Calculated properties

tetragonal Co<sub>3</sub>Ga<sub>2</sub>Sn (P4/nmm); r²SCAN; enthalpy of formation 0.1 eV atom⁻¹
tetragonal LaAu<sub>2</sub>Si<sub>2</sub> (I4/mmm); r²SCAN; enthalpy of formation -0.7 eV atom⁻¹
orthorhombic Pd<sub>6</sub>PtAu<sub>2</sub>Hg<sub>9</sub> (Cmmm); r²SCAN; enthalpy of formation -0.1 eV atom⁻¹
tetragonal Rb<sub>2</sub>MgCdF<sub>6</sub> (P4/mmm); r²SCAN; enthalpy of formation -3.1 eV atom⁻¹
monoclinic Ti<sub>5</sub>Sn<sub>2</sub>O<sub>12</sub> (P2<sub>1</sub>/m); r2SCAN+U+rVV10; enthalpy of formation -2.8 eV atom⁻¹
Ca2Pd2Sb (P4/mbm); r²SCAN; enthalpy of formation -0.8 eV atom⁻¹
monoclinic In<sub>2</sub>Ti<sub>3</sub>O<sub>7</sub> (P2<sub>1</sub>/m); rev-vdW-DF2; enthalpy of formation -2.6 eV atom⁻¹
tetragonal BaBe<sub>13</sub> (P4/mbm); r²SCAN; enthalpy of formation 0.1 eV atom⁻¹
monoclinic La<sub>2</sub>NiHfO<sub>6</sub> (P2<sub>1</sub>/c); r2SCAN+U; enthalpy of formation -3.3 eV atom⁻¹
famatinite In<sub>0.25</sub>Ga<sub>0.75</sub>As; HSE06+D3; enthalpy of formation -0.4 eV atom⁻¹
tetragonal Si<sub>40</sub>C<sub>39</sub> (I-4); HSE; enthalpy of formation -0.2 eV atom⁻¹
Pd7IrS8 (P-4); r²SCAN; enthalpy of formation -0.4 eV atom⁻¹
orthorhombic Ti<sub>15</sub>TeO<sub>32</sub> (Fmm2); r²SCAN; enthalpy of formation -3.1 eV atom⁻¹
hexagonal NiZn<sub>3</sub> (P6<sub>3</sub>/mmc); r²SCAN; enthalpy of formation -0.2 eV atom⁻¹
monoclinic W<sub>2</sub>N<sub>3</sub> (Cm); r²SCAN; enthalpy of formation -0.6 eV atom⁻¹
orthorhombic CsSH (Pnna); HSE; enthalpy of formation -0.9 eV atom⁻¹ [experiment: CsSH (Pm-3m): formation enthalpy = -263.2 kJ/mol, or -0.9093 eV/atom]
orthorhombic SrAl<sub>2</sub>C<sub>2</sub> (Fddd); r²SCAN; enthalpy of formation -0.2 eV atom⁻¹
Ca3BiI3 (Pmmm); r2SCAN+rVV10; enthalpy of formation -1.6 eV atom⁻¹
Al3VO6 (C2/c); r2SCAN+U; enthalpy of formation -3.1 eV atom⁻¹
cubic Cs<sub>3</sub>InI<sub>4</sub> (Im-3m); r2SCAN+rVV10; enthalpy of formation -1.4 eV atom⁻¹
rhombohedral Bi<sub>2</sub>SeS<sub>2</sub> (R-3m); r2SCAN+rVV10; enthalpy of formation -0.4 eV atom⁻¹
triclinic LiAg<sub>3</sub>Mg<sub>4</sub>Zn<sub>4</sub>Al<sub>4</sub>O<sub>16</sub> (P1); r²SCAN; enthalpy of formation -2.3 eV atom⁻¹
rhombohedral KLuO<sub>2</sub> (R-3m); r2SCAN+rVV10; enthalpy of formation -3.1 eV atom⁻¹
orthorhombic LaBiO<sub>2</sub>Te (Cmcm); r2SCAN+rVV10; enthalpy of formation -2.2 eV atom⁻¹
tetragonal TaO<sub>2</sub>F (P4/mmm); r²SCAN; enthalpy of formation -3.3 eV atom⁻¹
tetragonal Mg<sub>12</sub>Zn<sub>3</sub>NbTe<sub>16</sub> (I-42m); r2SCAN+rVV10; enthalpy of formation -0.8 eV atom⁻¹
monoclinic AlTi<sub>3</sub>O<sub>8</sub> (P2/m); r2SCAN+U; enthalpy of formation -3.1 eV atom⁻¹
monoclinic NaCu<sub>2</sub>O<sub>4</sub> (P2/c); r²SCAN; enthalpy of formation -0.8 eV atom⁻¹
rhombohedral KIn<sub>3</sub>Ga<sub>2</sub>O<sub>8</sub> (R-3m); r²SCAN; enthalpy of formation -1.9 eV atom⁻¹
triclinic CsPd<sub>14</sub>AgBS<sub>2</sub> (P1); r²SCAN; enthalpy of formation -0.2 eV atom⁻¹
NaO2 (Pnnm); r2SCAN+rVV10; enthalpy of formation -0.9 eV atom⁻¹ [experiment: NaO2 (disordered pyrite, Fm-3m): formation enthalpy = -259 kJ/mol (298 K)]
Sr15Ti16TeO48 (Fmm2); HSE; enthalpy of formation -3.2 eV atom⁻¹